Simulation summary

DFT (LDA) run on rhombohedral Al4 Cu1 Ru1 (R3̄m, no. 166), neutral H at an interstitial site (Hᵢ), periodic cell with 24 atoms finished: density of states N(E) averaged over approximately EF ± 0.4 eV = 0.375 states/eV per atom
DFT (r2SCAN) run on monoclinic N3 Nb1 Ta5 (Cm, no. 8), O at the N position (O_N) (site 2 of 2), 1/9 substitution finished: density of states N(E) averaged over approximately EF ± 0.4 eV = 0.387 states/eV per atom
DFT-PBEsol run on La5Sb3 (P63/mcm), neutral La interstitial, 32-atom cell finished: density of states N(E) averaged over approximately EF ± 0.4 eV = 1.000 states/eV per atom
DFT-PBEsol run on hexagonal Al1 Bi1 Cu6 (P6̄m2, no. 187) finished: density of states N(E) averaged over approximately EF ± 0.4 eV = 0.315 states/eV per atom
LAK run on monoclinic Ge4 Hf1 Si4 Ti2 Zr1 (C2, no. 5) finished: density of states N(E) averaged over approximately EF ± 0.4 eV = 0.316 states/eV per atom
DFT-PBEsol run on tetragonal K1 Ni2 Se2 (I4/mmm, no. 139), Na at the K position (Na_K), 1/5 substitution finished: density of states N(E) averaged over approximately EF ± 0.4 eV = 1.027 states/eV per atom
DFT-PBE run on monoclinic C2 Hf3 N3 Zr2 (Cm, no. 8), neutral C vacancy defect (Vac_C) (next to 5 Hf and 1 Zr), periodic cell with 30 atoms finished: density of states N(E) averaged over approximately EF ± 0.4 eV = 0.258 states/eV per atom
optB88-vdW run on trigonal Pd2 S1 Se1 Te2 (P3m1, no. 156), I at the Se position (I_Se) (site 2 of 2), 1/6 substitution finished: density of states N(E) averaged over approximately EF ± 0.4 eV = 0.486 states/eV per atom